Computed values

| Formula | Symmetry | Functional | net spin moment [Bohr magnetons per atom] |
|---|---|---|---|
| BiY6S4 | Cmcm, no. 63 | r2SCAN+rVV10 | 0.00 |
| Ga4Co8Fe3Hf | R-3m, no. 166 | DFT (r2SCAN) | 1.03 |